triclinic Ti<sub>2</sub>Cr<sub>2</sub>O<sub>7</sub> [P-1]; r2SCAN+U; lowest optical vibration at Γ 156 cm⁻¹
monoclinic MnLi<sub>15</sub>O<sub>7</sub>N [Pm]; r²SCAN; lowest optical vibration at Γ 89 cm⁻¹
monoclinic TaGdO<sub>4</sub> [P2<sub>1</sub>/c]; r²SCAN; lowest optical vibration at Γ 53 cm⁻¹
BaMn2P2 [I4/mmm]; r²SCAN; lowest optical vibration at Γ 75 cm⁻¹
monoclinic MoGaO<sub>3</sub> [C2/c]; r2SCAN+U; lowest optical vibration at Γ 96 cm⁻¹
trigonal Al<sub>2</sub>PbS<sub>3</sub> [P-3m1]; r²SCAN; lowest optical vibration at Γ 3 cm⁻¹; highest vibration at Γ, without the longitudinal shift 584 cm⁻¹
Sc4ErSbAs4 [I4/m, #87]; r²SCAN; lowest optical vibration at Γ 74 cm⁻¹; highest vibration at Γ, without the longitudinal shift 240 cm⁻¹
monoclinic TaNiLaCaO<sub>6</sub> [Pc]; r2SCAN+U; lowest optical vibration at Γ 78 cm⁻¹